| crystal | functional | remark | thermochemical reaction threshold ΔE(0 K) [eV] |
|---|---|---|---|
| the gas-phase ion-pair formation e⁻ + GaFI2 → GaI2⁺ + F⁻ + e⁻ | PBE0-D3(BJ)//ωB97X-D3(BJ) | not checked against measurements | 9.07 |
| electron-induced dipolar dissociation of gaseous OsBr4 into Br⁻ and OsBr3⁺ | ωB97M-V//ωB97X-D3(BJ) | not checked against measurements; a ground state's spin is unsure | 7.74 |
| gas-phase ion-pair formation e⁻ + SiCl3(OPh) → SiCl2(OPh)⁺ + Cl⁻ + e⁻ | B2GP-PLYP-D3(BJ)//ωB97X-D3(BJ) | not checked against measurements | 8.44 |
| electron-induced dipolar dissociation of gaseous SiCl3(SH) into Cl⁻ and SiCl2(SH)⁺ | r2SCAN-D4//ωB97X-D3(BJ) | not checked against measurements | 8.41 |